Calculated properties

## TaW₂S₆ in Cm, ε_[010] = +1.6%, uniaxial
r²SCAN+D3(BJ) results
a: 12.24 Å
lattice parameter b: 3.281 Å
lattice constant c: 9.608 Å
density ρ: 7.400 g/cm³
mean nearest-neighbour distance: 2.412 Å
smallest first-neighbour distance of tantalum: 2.444 Å

## ordered Sr₀.₅Ca₀.₅Se₂ in P4/nbm
GW (G0W0@r²SCAN) results
calculated minimum vertical band gap: 2.722 eV
median energy of optical transitions: 6.651 eV

## YLuBi₂ in P4/mmm
r²SCAN results
bulk modulus B0: 59 GPa

## Sr₂CoZnO₂S₂ in P3m1
GGA-PBEsol results
max. atomic spin moment ms: 2.302 μ_B

## Al₅As₃Se₃ in Pmm2, under 0.5 GPa
mBJ results
remark: doubtful
electron band mass: 0.38 m0

## 1T-niobium diselenide, ε_[1-100] = -2.4%, uniaxial
GFN1-xTB (tight binding) results
calculated band-gap energy: 0.0 eV
measured: unstrained NbSe2 (P63/mmc): band gap = 0 eV (a metal, no gap)

## La₆BiSbS₆ in Cm
MACE-MPA-0 (machine-learned potential) results
polycrystalline shear modulus in the Voigt-Reuss-Hill approximation: 19.28 GPa
E_VRH: 49.97 GPa
ν_VRH: 0.295
polycrystalline longitudinal sound velocity: 3.735 km/s
transverse acoustic velocity vT in polycrystalline form: 2.013 km/s
elastic Debye temperature θD: 206.9 K

## cubic tungsten trioxide
GGA-PBEsol results
remark: doubtful
directional harmonic mean hole mass ⟨1/mh*⟩⁻¹: 1.699 m0

## Sb₄SSeTe₄, nanosheet, uniaxial Δa/a0 = +2%, with a the shortest lattice vector
GGA-PBEsol results
remark: doubtful
valence band maximum below the vacuum level: 5.0 eV

## Ti2MnIr2PdMg2 in P-4m2
PET-OMat-S (machine-learned potential) results
remark: without LO-TO splitting
highest-frequency Γ mode without LO–TO splitting: 329 cm-1

## ScTi₄Mg₅ in P4/mmm
PET-OMat-S (machine-learned potential) results
average volume per atom: 20 Å³/atom

## Mg₅PdIn₂ in I4/mmm, under biaxial strain of -0.5% in the (001) plane
GGA-PBEsol results
E(ε) − E(0): 0.328 meV/atom
avg. in-plane stress (+ = tension): -0.446 GPa

## Li3CuBr6 in R3
HSE results
directional harmonic mean hole mass ⟨1/mh*⟩⁻¹: 0.823 m0
max. atomic spin moment ms: 0.654 μ_B

## Sr₂AuAsO₆ in C2/m, under biaxial strain of -1.5% in the (010) plane
mBJ results
directional harmonic mean hole mass ⟨1/mh*⟩⁻¹: 2.958 m0

## W2ZrS5Te in P3m1
SCAN+rVV10 results
formation enthalpy: -0.9 eV/atom

## Fe₂InS₂ in I4/mmm
r²SCAN results
density ρ: 5.606 g/cm³
mean nearest-neighbour distance: 2.391 Å
a: 3.640 Å
lattice constant c: 12.99 Å
average In-site bond length (20 nearest neighbors): 3.542 Å

## C₈H₈OSe₂ in P-1, under 1 GPa
BEEF-vdW results
remark: doubtful
electron band mass: 4.95 m0

## magnesium boron nitride in P4/mmm, under biaxial strain of +2% in the (001) plane
LDA results
E(ε) − E(0): 6.893 meV/atom
avg. in-plane stress (+ = tension): 5.475 GPa

## Zr₃NiLiCuAl₃ in P-62c
r²SCAN results
a: 6.537 Å
lattice constant c: 8.051 Å
density ρ: 5.393 g/cm³
mean nearest-neighbour distance: 2.568 Å
smallest first-neighbour distance of copper: 2.520 Å
maximum first-shell bond length around copper: 2.830 Å

## ZnV₂Se₄ in C2/m, under biaxial strain of +0.5% in the (001) plane
LDA results
calculated band-gap energy: 0.0 eV

## Sr₂PdLiAs₂ in P-6m2
PET-MAD-S 1.6 (machine-learned potential) results
lowest ω_opt(Γ) (< 0 if imaginary): 75.30 cm-1

## Mg₄Au₃Al in R-3m
r²SCAN results
mean density of states in a window of roughly ±0.2 eV centred on EF: 0.255 states/eV per atom

## W₃Au in Pm-3n, ε_[111] = -1.6%, uniaxial
r²SCAN results
uniaxial tensile stress (negative in compression): -1.418 GPa

## MgRuCuZn in Pmmm
AM05 results
remark: doubtful: it includes the strain energy of another functional's geometry
formation enthalpy: 0.0 eV/atom